Calculated properties

Formula & Symmetry & System & Functional & Remark & Result \\
\hline
H⁺ release from [Bi(C2H7O7P2)(H2O)7]²⁺ yielding [Bi(C2H6O7P2)(H2O)6]⁺ + H2O in water & - & ligand, in any protonation state: 1-hydroxyethane-1,1-diphosphonate & PBE0-D3(BJ)/SMD//B3LYP-D4 with 12 explicit outer waters & the same calculation in ωB97M-V/SMD missed its lab check; the method's mean absolute error on like measurements is 2.2 log units & ionisation constant pKa at 25 °C -4.0 \\
monoclinic ZrO2 & P21/c & interstitial C, net spin 0 μB at charge +4 and 1 μB at charge +3, in a metastable form at charge +4 & HSE06 & one charge is never the lowest (negative U); the host also self-traps holes; such energies were too low in their lab check & vertical optical emission energy, defect to valence band, charge +3 before capture 0.63 eV; Franck-Condon photoionization energy for hole release from charge +4 4.62 eV \\
vitreous Zr2Al2O7 & - & one N2 molecule & transition-state theory on r2SCAN+rVV10 & not checked against measurements; a learned potential made the glass; for the intact gas, which may also react with the glass; uncertain by an order of magnitude or more; a real film may be far more permeable; in some cells the gas is partly an ion, which semilocal DFT favours, or one of the path's saddles is unconfirmed, so the barrier may be too low, or a lower path may be missing, or the barrier is only a lower bound for its path & 5-cell median of log₁₀ permeability at 25 °C in the dilute limit, with permeability in mol·m/(m²·s·Pa) -100.9; 5-cell median of log₁₀ permeability at 200 °C in the dilute limit, with permeability in mol·m/(m²·s·Pa) -69.4; 5-cell median of log₁₀ permeability at 400 °C in the dilute limit, with permeability in mol·m/(m²·s·Pa) -53.5 \\
hexagonal MoP & No. 187 & F_i center, most stable site, F next to 3 Mo and 6 P, F taken from HF with release of H2 & r2SCAN+rVV10 on rescaled r2SCAN geometries & not checked against measurements & dissolution energy neglecting zero-point vibrations 3.35 eV; heat of solution with the ZPE correction calculated in r2SCAN 3.31 eV \\
La on Ta's site in amorphous TaC & - & mean over sites & PBEsol on r2SCAN geometries & not checked against measurements; a learned potential made the glass; sites were chosen for an easy hop of the host's atom & vacancy binding energy, E_b, with a neighbouring Ta vacancy (positive if attractive) 1.90 eV \\
Σ5 (310)[001] symmetric tilt coincidence-site-lattice boundary in CsCl-type IrAl with Mg occupying the Ir site & - & one solute atom per 0.85 nm² & PBEsol & not checked against measurements & E_seg at the most stable segregation site, relative to a substitutional site in bulk IrAl (negative if bound) -1.08 eV \\
fluorinated wurtzite ZnO(0001), with 5.6 bridging F per nm² & - & surface F atom (bonded to H and Zn; 0.7 Å above the adsorbate-free surface's top heavy atom; one of 2 alike) beside reacted acetic acid (split into C2H3O2 (on Zn) and H (on F)), coverage 0.92 per nm² & r2SCAN ΔSCF on r2SCAN+rVV10 geometries & its lab check passed, but had no case like this; the slab has an unscreened polarization field; the slab's own field lowers the top's lines by roughly 0.2 eV against the substrate's; other products may be lower & F 1s BE (vs. E_vac of the adsorbate-free surface, one-point calibration to experiment) 690.73 eV \\
CH3CCHC(a) → CH2CCHC(a) + H(a) on RuAl(110)-Al/Ru & - & - & rev-vdW-DF2 & - & C-H bond length in the transition state (breaking bond) 1.59 Å; rigid-slab imaginary frequency at the first-order saddle point, given as a positive number 850 cm-1; q_ads(TS), net Bader charge -1.34 e; ZPE correction to the forward barrier -0.14 eV \\
monoclinic HfO2 & No. 14 & (Ta_Hf–N_i) defect complex, charge +1, spin 1/2, about C1 symmetry, nucleus: Ta with 7 O at 2.00 to 2.27 Å and 1 N at 2.10 Å, part of the defect, 2.1 Å from the atom with the most spin & r2SCAN on HSE06 geometries & transition-metal guests' couplings missed their lab check; this charge is never the stable one; the isotropic part lacks core polarization; in a test radical the isotropic part was over 25% off the all-electron value & ¹⁸¹Ta anisotropic hyperfine parameter b (A∥ = a + 2b) 1.88 MHz \\
Sr,Nb-codoped polar orthorhombic HfO2 (Pca2₁) with 3.12% Sr and 6.25% Nb on the cation sites & - & stress-free, one quasi-random Hf29Nb2SrO64 cell, uniform polarization reversal with oxygen crossing the cation planes, through Pbcm & r2SCAN+rVV10 & - & saddle-point volume per cation site 32.60 Å3; theoretical electronic band gap (at the transition state) 3.7 eV \\
gaseous SnH2(CO) & - & name: carbonyldihydridotin & binary-encounter-Bethe (BEB) theory on G0W0 levels//ωB97X-D3(BJ) & not checked against measurements & total electron ionization cross section at 70 eV 8.37 Å²; total electron ionization cross section at 100 eV 7.83 Å²; total electron ionization cross section at 200 eV 5.92 Å²; total electron ionization cross section at 500 eV 3.38 Å²; total electron ionization cross section at 1000 eV 2.03 Å² \\
a-In-Ga-O (cation ratio In:Ga = 3:1) & - & O atom (bonded to 3 In and 1 Ga; to 2 In and 1 Ga without the defect; 2.61 Å from the defect) at an O vacancy holding two H (charge 0; as two H on metals; the missing O was bonded to 3 In and 1 Ga; nearest metals Ga at 2.1 Å, In at 2.2 Å, In at 2.2 Å, In at 2.3 Å and In at 3.6 Å) & r2SCAN & such values missed their lab check; a learned potential made the glass & oxygen-17 quadrupolar coupling C_Q 3.23 MHz; quadrupole asymmetry parameter η 0.70 \\
non-crystalline In–Ga–Zn oxide with [In]:[Ga]:[Zn] = 2:1:2 & - & In atom (with a share of the trapped electrons; neighbours O at 2.10, 2.13, 2.21 and 2.36 Å; nearest metal In at 2.86 Å; 2.94 Å from the defect) at interstitial H (charge -1; as a hydroxyl; nearest metals In at 2.6 Å, Zn at 2.6 Å, Zn at 2.6 Å, In at 2.7 Å and In at 2.8 Å) & r2SCAN & a learned potential made the glass; it may ionize in a larger cell; metals trap two of the electrons, and in HSE06 such forms are almost never as stable as charge +1 & number of s electrons gained within the atom's sphere on introducing the defect 0.08 \\
(101) surface of α-cristobalite SiO2 with 4.9 Q³ silanols/nm² & - & band of the O-H stretch of weakly hydrogen-bonded OH bonded to Si (the lower in wavenumber of 2 such; 2 modes per cell) at the reacting site before the step O-H* + SiMe3(NMe2) → O-SiMe3* + HNMe2, 1.6 nm² cell & r2SCAN+rVV10 & not checked against measurements & absolute IR intensity A per cell (E-field perpendicular to the surface) 36 km/mol \\
gas-phase ligand exchange NbH3Cp2 + Al(CH3)3 → NbH3(CH3)Cp + Al(CH3)2Cp & - & - & PBE0-D3(BJ)//ωB97X-D3(BJ) & not checked against measurements; one step's saddle wasn't found in DFT & 298 K enthalpy of the transition structure for elementary step 1 of 2 on the singlet PES relative to infinitely separated reactants 138.8 kJ/mol \\
alpha-Al2O3 & - & Ni_i center, charge -1, spin 1/2, about C1 symmetry, nucleus: Ni with 3 O at 1.97 to 2.22 Å and 4 Al at 2.18 to 2.28 Å, part of the defect and with the most spin & HSE06 & transition-metal guests' couplings missed their lab check; this charge is never the stable one & ⁶¹Ni isotropic hyperfine coupling constant a_iso -784 MHz; axial nickel-61 hyperfine coupling constant b (convention A∥ = a + 2b) -16.2 MHz \\